Calculated properties

When the (100) face of LaRh₂B₂N [I4/mmm, tetragonal] (5.8 Å film) is calculated with HSE06 hybrid DFT, the calculated band gap is 0.00 eV. When the (110) face of Pd₂Au₃CuSn₆ [C2/m, monoclinic] (12.3 Å film) is calculated with r2SCAN meta-GGA, the mean density of states in a window of roughly ±0.2 eV centred on E_F is 0.438 states/eV per atom. When the (010) face of In₄GaP₄As [Imm2, orthorhombic] (6.2 Å film) is calculated with HISS, the electron affinity χ is 4.64 eV. When a neutral Al vacancy defect (Vac_Al) (site 1 of 2) in Al₃B₂As₅ [I4̄m2, tetragonal] (50-atom cell, from the pure elements) is calculated with AM05 (remark: doubtful: it includes the strain energy of another functional's geometry), the defect formation enthalpy ΔH_f is 2.03 eV.